formula, symmetry, functional, result
K2CoO3, Cmcm, DFT (r2SCAN), shear elastic modulus 28 GPa; Young modulus 73 GPa
(010) monoclinic cesium palladium fluoride CsPdF4 surface, C2/c, DFT (r2SCAN), specific surface energy 0.33 J/m2